{"compound": "hexagonal Co2Ge", "space_group": "P63/mmc, #194", "method": "SevenNet-l3i5 (machine-learned potential)", "formation energy per atom [eV/atom]": -0.14}
{"compound": "HgCN2", "space_group": "P21/c", "method": "DFT (LDA)", "remark": "doubtful: it includes the strain energy of another functional's geometry", "formation energy per atom [eV/atom]": 0.33, "measured": "HgCN2 (phase not stated): formation enthalpy = 276 kJ/mol (298 K)"}
{"compound": "tetragonal Al4As2InSb3", "space_group": "I-4m2, #119", "method": "DFT (PBEsol)", "formation energy per atom [eV/atom]": -0.18}
{"compound": "tetragonal CaNiRuSi2", "space_group": "I-4m2, #119", "method": "DFT (r2SCAN)", "formation energy per atom [eV/atom]": -0.73}